Simulation summary

Within harmonic transition-state theory on optB88-vdW//rev-vdW-DF2, the reaction Ru(cymene)(tmm)* → Ru(CH2C(CH)CH2)(cymene)* + H* on Ru(0001) precovered with 7.5 NH per nm² (1.59 nm² cell, cymene: p-cymene, tmm: trimethylenemethane) (remark: the same calculation in rev-vdW-DF2 missed its lab check on clean surfaces' barriers; the layer has a lower arrangement that the search missed; may be too fast, as any rise to the separated fragments isn't counted) is found to have a log10 of the forward rate constant in s⁻¹ at 200 °C of 3.6, a log10 of the forward rate constant in s⁻¹ at 300 °C of 5.1 and a log10 of the forward rate constant in s⁻¹ at 400 °C of 6.3.